ordered Zr1.5Ti1.5VC2N2 in P2/m, No. 10 / DFT-LDA (remark: doubtful: it includes the strain energy of another functional's geometry) / energy of mixing from Ti3VC2N2 and Zr3VC2N2 in the R-3m structure: 57.56 meV/atom